According to HSE06, 4H-SiC has a lattice constant a of 3.073 Å and a lattice constant c of 10.06 Å. Experiment gives it a = 3.08 Å (4H, may contain about 1 at% Al, X-ray diffraction).
According to r2SCAN, CoRu5Sc6 in Immm, #71 has a lattice constant a of 4.497 Å, a lattice constant b of 6.369 Å, a lattice constant c of 13.47 Å, a density of 7.181 g/cm³, a mean distance to the nearest neighbour of 2.742 Å and a shortest distance between two atoms of 2.728 Å.
According to r2SCAN, Hf4S in P2/c, #13 has a lattice constant a of 5.518 Å, a lattice constant b of 6.613 Å, a lattice constant c of 5.761 Å, a density of 11.79 g/cm³, a mean distance to the nearest neighbour of 2.500 Å and a β of the conventional cell of 90.22 °.
According to PBEsol, the Sn_S defect in chalcopyrite AlAgS2 (5% Sn-doped) has a lattice constant a of 5.657 Å, a lattice constant c of 10.52 Å, a mean distance from the doped site to its 4 nearest neighbours of 2.670 Å and a change in volume per atom of 1.595 %.